{"formula": "La6IrRhO14", "sg": "C2/m", "xc": "HSE", "maximum atom-resolved spin moment [μB]": 1.387}
{"formula": "SnGe11", "sg": "#115", "case": "phosphorus substituting for germanium (P_{Ge}) (site 1 of 6), 1 in 44", "xc": "GGA-PBEsol", "remark": "doubtful", "energy of substitution [eV]": 0.3}
{"formula": "Ni2CoMn", "sg": "#123", "case": "iron substituting for cobalt (Fe_{Co}), 25% Fe", "xc": "LDA", "N(E) within ~0.4 eV of E_F [states/eV per atom]": 1.418, "spin polarization near E_F [%]": 15.84, "total magnetization of the cell [μB]": 18.96, "maximum atom-resolved spin moment [μB]": 2.383}
{"formula": "SnAg2S2Se", "sg": "#36", "xc": "r²SCAN", "atomic volume [Å³/atom]": 26}